formula; system; functional; remark; shift in carbon 1s binding energy from that of carbon bonded to 3 H and one C in gaseous triethylgallium (TEG) [eV]; initial-state part of the C 1s shift (relative to C bonded to 3 H and C in gaseous GaEt3) [eV]; final-state C 1s core-level shift contribution relative to the C bonded to 3 H and C in free GaEt3 molecules [eV]
Si0.5Ge0.5(100)-(2×1), with one Cl on each dimer atom; "C atom (in C2H5; bonded to 3 H and C) of reacted GaEt3 (split into C4H10ClGa (with Cl from the slab, on Cl) and C2H5 (on Ge)), coverage 0.82 per nm²"; r2SCAN ΔSCF on r2SCAN+rVV10 geometries; "not checked against measurements; one random arrangement of the alloy; other products may be lower"; -0.55; 1.09; -1.64